First-principles data

According to DFT-HSE06, Fr3CsPt2H4 [Amm2] (remark: doubtful: it includes the strain energy of another functional's geometry) has an E_mix (ref. Fr2PtH2 and Cs2PtH2, both I4/mmm) of 0.555 meV/atom.
At the MS2 level, FrCsPtH2 [Cmcm, no. 63] shows an E_mix (ref. Fr2PtH2 and Cs2PtH2, both I4/mmm) of -0.022 meV/atom.